Calculated properties

formula & case & theory & remark & result \\
\hline
amorphous indium zinc oxide (In:Zn = 1:2 in atomic ratio) with interstitial fluorine & Fermi level at the conduction band minimum, against ½F2 & HISS & a learned potential made the glass; not checked against measurements & standard deviation over sites of the formation energy (charge -1) 0.23 eV \\
clean Cu(111) & bis(tert-butylimido)bis(dimethylamido)molybdenum adsorbed, 1.48 nm² cell & r²SCAN+rVV10 & - & molecular adsorption energy (negative if bound) -1.97 eV \\
gaseous NI2 & name: nitrogen diiodide & r²SCAN-D4//ωB97X-D3(BJ) & not checked against measurements; a ground state's spin is unsure & adiabatic ionization energy 8.80 eV \\
N$_{2}$* on Rh(211) & - & rev-vdW-DF2 & this method missed its lab check on binding energies & harmonic free energy of adsorption at 10 Pa (200 °C) 0.24 eV; harmonic free energy of adsorption at 10 Pa (300 °C) 0.45 eV; harmonic free energy of adsorption at 10 Pa (400 °C) 0.66 eV \\
a-In–Ga–Zn–O with cation ratio In:Ga:Zn = 2:3:1 & Ga atom (neighbours O at 1.81, 1.83 and 1.90 Å; H at 1.59 Å; nearest metal Ga at 3.07 Å; 1.59 Å from the defect) at interstitial H (charge -1; as H on metal; nearest metals Ga at 1.6 Å, In at 2.2 Å, Ga at 3.0 Å, Zn at 3.0 Å and Ga at 3.3 Å) & LAK ΔSCF on r²SCAN geometries & not checked against measurements; a learned potential made the glass; usually not the lowest form at this charge; includes a lasting rearrangement of the glass; without the cell's charged background, about 0.2 eV higher per unit of positive charge & core-level Ga 2p binding-energy shift (relative to its element's mean in the defect-free film) -0.32 eV \\
Σ3 (552)/(112)[1-10] asymmetric tilt grain boundary in CsCl-type NiAl & - & PBEsol & not checked against measurements; a lower structure may exist & grain boundary energy 0.752 J/m² \\
Ta diffusion in bulk hcp Ru & - & PBEsol & the same calculation in r2SCAN missed its lab check & activation energy including any defect formation 5.36 eV \\
a-In–Ga–Zn–O with cation ratio In:Ga:Zn = 3:1:1 & Zn atom (bonded to 4 O; 3.67 Å from the defect) at an O vacancy holding one H (charge -1; as H on metal; the missing O was bonded to 2 In and 1 Zn; nearest metals In at 1.6 Å, In at 2.1 Å, In at 2.2 Å, Zn at 2.6 Å and Zn at 3.1 Å) & LAK on r²SCAN geometries & such values missed their lab check; a learned potential made the glass; it may ionize in a larger cell; metals trap two of the electrons, and in HSE06 such forms are almost never as stable as charge +1 & quadrupole coupling C_Q of ⁶⁷Zn 19.8 MHz \\